wurtzite GaN (P63mc), B on Ga's site next to Mg on Ga's site, in its lowest form at each charge by r²SCAN (remark: not checked against measurements) -> charge-state -1 relaxation volume, Fermi level pinned to the valence band edge -10.3 Å³, relaxation volume in charge state -1 with the Fermi level at the conduction band minimum -16.0 Å³, linear strain dependence of the formation energy under in-plane biaxial tension on (001), defect charge -1, Fermi level pinned at the valence band edge 206 meV/%, strain derivative of the defect formation energy for uniaxial stress along [100] (tensile strain positive), charge state -1, E$_{F}$ at the VBM, minimum over defect orientations 55 meV/%, max. dE_f/dε over orientations (uniaxial stress ∥ [100], tensile ε > 0, q = -1, E$_{F}$ = E$_{VBM}$) 81 meV/%
zinc blende indium phosphide (F$\bar{4}$3m, cubic), Mg-Sn pair (Mg$_{\mathrm{In}}$–Sn$_{\mathrm{In}}$), in its lowest form at each charge by r²SCAN -> relaxation volume of the defect with charge 0 -2.5 Å³, min. slope of formation energy vs. (001) biaxial tensile strain across orientational variants of the defect, charge 0 7 meV/%, biaxial strain coefficient of the defect formation energy ((001) plane, tensile positive), highest value over all orientations, charge state 0 11 meV/%, rate of change of the formation energy with uniaxial-stress tensile strain along [110], q = 0, lowest value over orientations 3 meV/%, strain derivative of the defect formation energy for uniaxial stress along [110] (tensile strain positive), charge state 0, maximum over defect orientations 5 meV/%
HfSiO4 (I41/amd), Al on Si's site next to P on Si's site, in its lowest form at each charge by HSE (remark: not checked against measurements) -> relaxation volume of the defect with charge 0 2.9 Å³, dE_f/dε for biaxial strain in the (001) plane, tension positive, q = 0 -33 meV/%, formation energy change per unit tensile strain under [100] uniaxial stress, defect charge 0 -16 meV/%
monoclinic hafnium oxide, In-Nb pair (In$_{\mathrm{Hf}}$–Nb$_{\mathrm{Hf}}$), in its lowest form at each charge by r²SCAN (remark: not checked against measurements) -> charge-state -1 relaxation volume, Fermi level pinned to the valence band edge 3.4 Å³, relaxation volume in charge state -1 with the Fermi level at the conduction band minimum 2.5 Å³
hexagonal lanthanum oxide (P$\bar{3}$m1, trigonal), F-Sr pair (F$_{\mathrm{O}}$–Sr$_{\mathrm{La}}$), in its lowest form at each charge by r²SCAN (remark: the pair may not be bound; not checked against measurements) -> charge-state -2 relaxation volume, Fermi level pinned to the valence band edge 5.4 Å³, relaxation volume in charge state -2 with the Fermi level at the conduction band minimum 4.8 Å³, linear strain dependence of the formation energy under in-plane biaxial tension on (001), defect charge -2, Fermi level pinned at the valence band edge -175 meV/%, strain derivative of the defect formation energy for uniaxial stress along [100] (tensile strain positive), charge state -2, E$_{F}$ at the VBM, minimum over defect orientations -34 meV/%, max. dE_f/dε over orientations (uniaxial stress ∥ [100], tensile ε > 0, q = -2, E$_{F}$ = E$_{VBM}$) -33 meV/%
zinc blende cadmium telluride (F$\bar{4}$3m, cubic), Bi atom occupying a Cd lattice site, in its lowest form at each charge by HSE (remark: not checked against measurements) -> charge-state +1 relaxation volume, Fermi level pinned to the valence band edge 23.5 Å³, relaxation volume in charge state +1 with the Fermi level at the conduction band minimum 37.2 Å³, linear strain dependence of the formation energy under in-plane biaxial tension on (001), defect charge +1, Fermi level pinned at the valence band edge -41 meV/%, dE_f/dε (uniaxial stress ∥ [110], tensile ε > 0, q = +1, E$_{F}$ = E$_{VBM}$) -20 meV/%
sinoite (disilicon dinitride oxide), C-P pair (C$_{\mathrm{N}}$–P$_{\mathrm{Si}}$), in its lowest form at each charge by r²SCAN (remark: not checked against measurements) -> charge-state +1 relaxation volume, Fermi level pinned to the valence band edge -2.8 Å³, relaxation volume in charge state +1 with the Fermi level at the conduction band minimum 7.9 Å³
cubic scandium oxide (Ia$\bar{3}$, cubic), Zr-H pair (Zr$_{\mathrm{Sc}}$–H$_{\mathrm{i}}$), in its lowest form at each charge by r²SCAN (remark: the pair may not be bound; not checked against measurements) -> charge-state +2 relaxation volume, Fermi level pinned to the valence band edge 5.3 Å³, relaxation volume in charge state +2 with the Fermi level at the conduction band minimum 7.9 Å³, lower bound over defect orientations of the formation energy change per unit tensile biaxial strain in the (001) plane, charge +2, Fermi level at VBM -88 meV/%, upper bound over defect orientations of the formation energy change per unit tensile biaxial strain in the (001) plane, charge +2, Fermi level at VBM -27 meV/%, strain derivative of the defect formation energy for uniaxial stress along [110] (tensile strain positive), charge state +2, E$_{F}$ at the VBM, minimum over defect orientations -43 meV/%, max. dE_f/dε over orientations (uniaxial stress ∥ [110], tensile ε > 0, q = +2, E$_{F}$ = E$_{VBM}$) 4 meV/%
CaF2 (Fm-3m), interstitial S, in the lowest form on its migration path by HSE (remark: a rival form or path lies close; not checked against measurements) -> charge-state +2 relaxation volume, Fermi level pinned to the valence band edge 29.9 Å³, relaxation volume in charge state +2 with the Fermi level at the conduction band minimum 54.3 Å³
boron phosphide (F$\bar{4}$3m, cubic), Sc substituting for B at the (111) coherent twin boundary, a rotation twin, charge 0 by r2SCAN (VASP) -> relaxation volume at a bulk-like site far from the fault plane 17.4 Å³
zinc blende gallium arsenide, C in an interstitial position, in its lowest form at each charge by HSE -> charge-state +1 relaxation volume, Fermi level pinned to the valence band edge 14.9 Å³, relaxation volume in charge state +1 with the Fermi level at the conduction band minimum 33.7 Å³, lower bound over defect orientations of the formation energy change per unit tensile biaxial strain in the (001) plane, charge +1, Fermi level at VBM -156 meV/%, upper bound over defect orientations of the formation energy change per unit tensile biaxial strain in the (001) plane, charge +1, Fermi level at VBM 80 meV/%, strain derivative of the defect formation energy for uniaxial stress along [110] (tensile strain positive), charge state +1, E$_{F}$ at the VBM, minimum over defect orientations -76 meV/%, max. dE_f/dε over orientations (uniaxial stress ∥ [110], tensile ε > 0, q = +1, E$_{F}$ = E$_{VBM}$) 90 meV/%
rock-salt TaC (Fm-3m), Cu on Ta's site by r²SCAN (remark: not checked against measurements) -> defect relaxation volume -0.4 Å³, dE_f/dε for biaxial strain in the (001) plane, tension positive 13 meV/%, ∂E$_{form}$/∂ε for [100] uniaxial loading with free lateral relaxation, tensile strain positive 5 meV/%
titanium trialuminide (I4/mmm, tetragonal), N-vacancy pair (N$_{\mathrm{i}}$–v$_{\mathrm{Al}}$), vacancy on the 2b Al site, D022 structure by r²SCAN -> defect relaxation volume (256-site supercell) 1.1 Å³, d$_{min}$(defect–Al) 1.96 angstrom, distance from the N defect atom to the center of the vacant site 1.96 angstrom, net atomic charge of the N defect atom from Bader analysis -2.28 e
bixbyite indium oxide, N-Si pair (N$_{\mathrm{O}}$–Si$_{\mathrm{In}}$), in its lowest form at each charge by r²SCAN (remark: not checked against measurements) -> charge-state +3 relaxation volume, Fermi level pinned to the valence band edge 0.3 Å³, relaxation volume in charge state +3 with the Fermi level at the conduction band minimum 16.5 Å³
4H-SiC (P63mc), vanadium (V, which isn't a vacancy) on Si's site next to a vacancy of Si, in its lowest form at each charge by r²SCAN (remark: the spin is unsure; not checked against measurements) -> charge-state -1 relaxation volume, Fermi level pinned to the valence band edge 4.6 Å³, relaxation volume in charge state -1 with the Fermi level at the conduction band minimum 4.2 Å³, linear strain dependence of the formation energy under in-plane biaxial tension on (001), defect charge -1, Fermi level pinned at the valence band edge -92 meV/%, strain derivative of the defect formation energy for uniaxial stress along [100] (tensile strain positive), charge state -1, E$_{F}$ at the VBM, minimum over defect orientations -64 meV/%, max. dE_f/dε over orientations (uniaxial stress ∥ [100], tensile ε > 0, q = -1, E$_{F}$ = E$_{VBM}$) -24 meV/%
Al3Zr (Pm-3m), interstitial C next to a vacancy of Zr by r²SCAN -> defect relaxation volume (216-site supercell) -1.9 Å³, d$_{min}$(defect–Al) 1.98 angstrom, distance from the C defect atom to the center of the vacant site 1.88 angstrom, net atomic charge of the C defect atom from Bader analysis -3.23 e
silicon-I, C-S pair (C$_{\mathrm{Si}}$–S$_{\mathrm{Si}}$), in its lowest form at each charge by r²SCAN -> charge-state +1 relaxation volume, Fermi level pinned to the valence band edge -16.5 Å³, relaxation volume in charge state +1 with the Fermi level at the conduction band minimum -19.3 Å³, linear strain dependence of the formation energy under in-plane biaxial tension on (001), defect charge +1, Fermi level pinned at the valence band edge 126 meV/%, strain derivative of the defect formation energy for uniaxial stress along [110] (tensile strain positive), charge state +1, E$_{F}$ at the VBM, minimum over defect orientations -10 meV/%, max. dE_f/dε over orientations (uniaxial stress ∥ [110], tensile ε > 0, q = +1, E$_{F}$ = E$_{VBM}$) 128 meV/%
θ-tantalum nitride, Sn-vacancy pair (Sn$_{\mathrm{Ta}}$–v$_{\mathrm{Ta}}$), in the lowest form on its migration path by GGA-PBEsol (remark: a rival form or path lies close; not checked against measurements) -> defect relaxation volume 1.6 Å³
theta-alumina, Zn-vacancy pair (Zn$_{\mathrm{Al}}$–v$_{\mathrm{Al}}$), in the lowest form on its migration path by r²SCAN (remark: the pair may not be bound; a rival form or path lies close; an unsure charge correction; not checked against measurements) -> charge-state -4 relaxation volume, Fermi level pinned to the valence band edge 6.0 Å³, relaxation volume in charge state -4 with the Fermi level at the conduction band minimum -22.7 Å³
germanium-I, substitutional S, in its lowest form at each charge by r²SCAN -> charge-state +2 relaxation volume, Fermi level pinned to the valence band edge 5.0 Å³, relaxation volume in charge state +2 with the Fermi level at the conduction band minimum 19.9 Å³, linear strain dependence of the formation energy under in-plane biaxial tension on (001), defect charge +2, Fermi level pinned at the valence band edge -29 meV/%, dE_f/dε (uniaxial stress ∥ [110], tensile ε > 0, q = +2, E$_{F}$ = E$_{VBM}$) -14 meV/%
zinc blende gallium phosphide, Sc-vacancy pair (Sc$_{\mathrm{Ga}}$–v$_{\mathrm{Ga}}$), in the lowest form on its migration path by HSE (remark: a rival form or path lies close; not checked against measurements) -> charge-state -3 relaxation volume, Fermi level pinned to the valence band edge -1.3 Å³, relaxation volume in charge state -3 with the Fermi level at the conduction band minimum 8.4 Å³
cubic yttrium oxide (Ia$\bar{3}$, cubic), Al-vacancy pair (Al$_{\mathrm{Y}}$–v$_{\mathrm{O}}$), in its lowest form at each charge by HSE (remark: not checked against measurements) -> relaxation volume of the defect with charge 0 -8.2 Å³, min. slope of formation energy vs. (001) biaxial tensile strain across orientational variants of the defect, charge 0 40 meV/%, biaxial strain coefficient of the defect formation energy ((001) plane, tensile positive), highest value over all orientations, charge state 0 98 meV/%, rate of change of the formation energy with uniaxial-stress tensile strain along [110], q = 0, lowest value over orientations 9 meV/%, strain derivative of the defect formation energy for uniaxial stress along [110] (tensile strain positive), charge state 0, maximum over defect orientations 57 meV/%
zinc blende aluminum arsenide (F$\bar{4}$3m, cubic), O-vacancy pair (O$_{\mathrm{As}}$–v$_{\mathrm{Al}}$), in its lowest form at each charge by DD-r2SCAN (remark: the spin is unsure; not checked against measurements) -> relaxation volume of the defect with charge 0 -30.0 Å³, dE_f/dε for biaxial strain in the (001) plane, tension positive, q = 0 153 meV/%, rate of change of the formation energy with uniaxial-stress tensile strain along [110], q = 0, lowest value over orientations 17 meV/%, strain derivative of the defect formation energy for uniaxial stress along [110] (tensile strain positive), charge state 0, maximum over defect orientations 134 meV/%
BAs (F-43m), Sc on B's site at the coherent twin boundary on (111), a rotation twin, charge 0 by r2SCAN (VASP) -> relaxation volume at a bulk-like site far from the fault plane 18.8 Å³
HZO (Pc, monoclinic), C-La pair (C$_{\mathrm{O}}$–La$_{\mathrm{Hf}}$), an ordered alloy, in its lowest form at each charge by DD-r2SCAN (remark: the pair may not be bound; not checked against measurements) -> charge-state -3 relaxation volume, Fermi level pinned to the valence band edge 25.1 Å³, relaxation volume in charge state -3 with the Fermi level at the conduction band minimum 18.7 Å³, linear strain dependence of the formation energy under in-plane biaxial tension on (001), defect charge -3, Fermi level pinned at the valence band edge -443 meV/%, dE_f/dε (uniaxial stress ∥ [100], tensile ε > 0, q = -3, E$_{F}$ = E$_{VBM}$) -54 meV/%
wurtzite zinc oxide (P6$_{3}$mc, hexagonal), Al-Cu pair (Al$_{\mathrm{Zn}}$–Cu$_{\mathrm{Zn}}$), in its lowest form at each charge by HSE (remark: not checked against measurements) -> relaxation volume of the defect with charge 0 -1.8 Å³, dE_f/dε for biaxial strain in the (001) plane, tension positive, q = 0 22 meV/%, rate of change of the formation energy with uniaxial-stress tensile strain along [100], q = 0, lowest value over orientations -4 meV/%, strain derivative of the defect formation energy for uniaxial stress along [100] (tensile strain positive), charge state 0, maximum over defect orientations 12 meV/%
cubic diamond (carbon), Al-Al pair (Al$_{\mathrm{C}}$–Al$_{\mathrm{C}}$), in its lowest form at each charge by HSE -> charge-state +1 relaxation volume, Fermi level pinned to the valence band edge 15.9 Å³, relaxation volume in charge state +1 with the Fermi level at the conduction band minimum 16.8 Å³, lower bound over defect orientations of the formation energy change per unit tensile biaxial strain in the (001) plane, charge +1, Fermi level at VBM -868 meV/%, upper bound over defect orientations of the formation energy change per unit tensile biaxial strain in the (001) plane, charge +1, Fermi level at VBM -800 meV/%, strain derivative of the defect formation energy for uniaxial stress along [110] (tensile strain positive), charge state +1, E$_{F}$ at the VBM, minimum over defect orientations -579 meV/%, max. dE_f/dε over orientations (uniaxial stress ∥ [110], tensile ε > 0, q = +1, E$_{F}$ = E$_{VBM}$) -280 meV/%
rock salt magnesium oxide, B-Ti pair (B$_{\mathrm{Mg}}$–Ti$_{\mathrm{Mg}}$), in its lowest form at each charge by HSE (remark: an unsure charge correction; not checked against measurements) -> charge-state +3 relaxation volume, Fermi level pinned to the valence band edge 6.7 Å³, relaxation volume in charge state +3 with the Fermi level at the conduction band minimum 37.7 Å³
wurtzite aluminum nitride, Be-Be pair (Be$_{\mathrm{Al}}$–Be$_{\mathrm{Al}}$), in its lowest form at each charge by HSE (remark: the pair may not be bound; not checked against measurements) -> charge-state -2 relaxation volume, Fermi level pinned to the valence band edge -7.3 Å³, relaxation volume in charge state -2 with the Fermi level at the conduction band minimum -21.3 Å³, linear strain dependence of the formation energy under in-plane biaxial tension on (001), defect charge -2, Fermi level pinned at the valence band edge -75 meV/%, strain derivative of the defect formation energy for uniaxial stress along [100] (tensile strain positive), charge state -2, E$_{F}$ at the VBM, minimum over defect orientations -32 meV/%, max. dE_f/dε over orientations (uniaxial stress ∥ [100], tensile ε > 0, q = -2, E$_{F}$ = E$_{VBM}$) -24 meV/%
RuO2 (P42/mnm), B trapped at a vacancy of O, B next to 4 O by r²SCAN (remark: run without spin, though r2SCAN would give the crystal moments; rough, from a coarse k-mesh) -> defect relaxation volume 6.0 Å³
TiSi2 (Fddd), Cl on Si's site near Si on Ti's site, with a the shortest axis and c the longest by r²SCAN -> defect relaxation volume (192-site supercell) 7.5 Å³, d$_{min}$(defect–Ti) 2.43 angstrom, net atomic charge of the Cl defect atom from Bader analysis -0.78 e
α-quartz silica (P3$_{2}$21, trigonal), Ge-O pair (Ge$_{\mathrm{Si}}$–O$_{\mathrm{i}}$), in its lowest form at each charge by DD-r2SCAN (remark: not checked against measurements) -> charge-state -2 relaxation volume, Fermi level pinned to the valence band edge 36.6 Å³, relaxation volume in charge state -2 with the Fermi level at the conduction band minimum -4.8 Å³, linear strain dependence of the formation energy under in-plane biaxial tension on (001), defect charge -2, Fermi level pinned at the valence band edge -217 meV/%, strain derivative of the defect formation energy for uniaxial stress along [100] (tensile strain positive), charge state -2, E$_{F}$ at the VBM, minimum over defect orientations -115 meV/%, max. dE_f/dε over orientations (uniaxial stress ∥ [100], tensile ε > 0, q = -2, E$_{F}$ = E$_{VBM}$) -78 meV/%